Zr4AlSiN2 [P-6m2] was studied in HSE06, where its N(E) within ~0.2 eV of EF equals 0.322 states/eV per atom.
Within PBEsol, Ba3Hf2O7 [No. 139] (biaxially strained by +1.5% in the (100) plane) is found to have an E(ε) − E(0) of 6.134 meV/atom and an average of the two in-plane principal stresses (tension taken as positive) of 4.068 GPa.
PbSbO2Br [No. 63] was studied in LDA, where its V/N equals 18.8 Å3/atom.
Within SevenNet-l3i5 (machine-learned potential), Co2Ni4In2BC [No. 139] (using the Ir2Ni4In2BC cell parameters) (remark: without LO-TO splitting) is found to have a highest phonon wavenumber at q = 0 (without LO–TO splitting) of 604 cm^-1.